Within optB88-vdW//rev-vdW-DF2, dissociation of adsorbed SiH₃CH₃ into adsorbed CH₃ and SiH₃ on the Si-terminated (112) surface of tetragonal MoSi₂ carrying 12.1 O atoms per nm² (1.24 nm² of surface per periodic cell) (remark: the same calculation in rev-vdW-DF2 missed its lab check on clean surfaces' barriers; the surface itself rearranges; the layer rearranges into a higher form than its reference, and a lower one may exist; the layer has a lower arrangement that the search missed; may include a further rebuilding of the surface; only an estimate, as no saddle converged) is found to have a reverse Ea relative to isolated adsorbed products of 1.87 eV.